Simulation summary

Crystal & Case & Theory & Remark & BE(Ni 2p3/2) relative to the Fermi edge with single-line experimental calibration [eV] \\
\hline
bare, unpassivated NiSi(010) (space group No. 62, Pnma setting, b shortest) & surface Ni atom (bonded to H and 4 Si; 0.2 Å above the adsorbate-free surface's top heavy atom) beside intact adsorbed SiHMe3, coverage 0.89 per nm² & PBEsol ΔSCF on r2SCAN+rVV10 geometries & its lab check passed, but had no case like this; the thin slab distorts; the surface is metastable, as it has a lower form; its calibration, in a metal, may not carry over & 853.04 \\